First-principles data

Al diffusion along the Σ7 (21-30)[0001] symmetric tilt grain boundary in hcp Ru by r2SCAN (remark: this method missed its lab check) -> activation energy including any defect formation (along [0001]) 2.48 eV, activation energy including any defect formation (along [4-510]) 3.41 eV